Simulation summary

GaAl$_{3}$As$_{4}$ (P-43m) was studied in LDA, where its estimated Vickers hardness (empirical correlation) equals 6.570 GPa, its longitudinal wave speed c$_{L}$ in a polycrystal equals 5.617 km s⁻¹, its transverse sound velocity v$_{t}$ of the polycrystalline aggregate equals 3.222 km s⁻¹ and its θ$_{D}$ from the mean sound velocity equals 378.5 K. Al$_{2}$GaInB$_{2}$P$_{6}$ (P1) was studied in GGA-PBEsol, where its estimated Vickers hardness (empirical correlation) equals 8.966 GPa, its longitudinal wave speed c$_{L}$ in a polycrystal equals 7.136 km s⁻¹, its transverse sound velocity v$_{t}$ of the polycrystalline aggregate equals 4.128 km s⁻¹ and its θ$_{D}$ from the mean sound velocity equals 523.4 K. Within GGA-PBEsol, GaAl$_{2}$InAs$_{2}$Sb$_{2}$ (Cm) is found to have an estimated Vickers hardness (empirical correlation) of 4.488 GPa, a longitudinal wave speed c$_{L}$ in a polycrystal of 4.466 km s⁻¹, a transverse sound velocity v$_{t}$ of the polycrystalline aggregate of 2.477 km s⁻¹ and a θ$_{D}$ from the mean sound velocity of 273.6 K.